DFT results

At the r2SCAN level, HfTiRu (space group Amm2) shows a lightness in the CIE L*a*b* color space of 80, a CIELAB a* (+ red, − green) of 1, a color parameter b* of 1 and a chroma C* of 2.
According to r2SCAN, DyRu₂SiC (space group Cmcm) has a barycentre of the filled part of the C 2p band referenced to the Fermi energy of -4.40 eV.
At the r2SCAN level, Ac₂RhSi₃ (space group Fmmm) shows a ρλ product along the least favorable axis of 68.2 ×10⁻¹⁶ Ω m².
According to r2SCAN, AgPtIrO6 (space group P-31c) has a max. atomic-sphere spin moment ms of 0.72 Bohr magnetons.